Computed values

- Y-Ag-Cu compound Y3AgCu2 in P4/mmm, No. 123, (110) facet, 7.4 Å film: r2SCAN average nearest-neighbor distance ⟨d_NN⟩ 2.932 Å, slab thickness between the outermost nuclei 5.001 Å, shortest interatomic distance d_min 2.808 Å
- Pd-Rh-Pt-Ag compound PdRh4Pt3Ag4 in Cm, No. 8: MACE-MPA-0 (machine-learned potential) transverse acoustic velocity v_T in polycrystalline form 2.109 km/s, elastic Debye temperature θ_D 281.1 K